First-principles data

α-quartz SiO2 / r2SCAN meta-GGA / net magnetic moment μ: 0.00 μB/atom